Simulation summary

We ran r2SCAN + SOC on CrPd4CuGa2 (space group #123) and found that its magnetocrystalline anisotropy energy per unit volume is 0.041 MJ/m³ and its MAE is 0.029 meV per magnetic atom.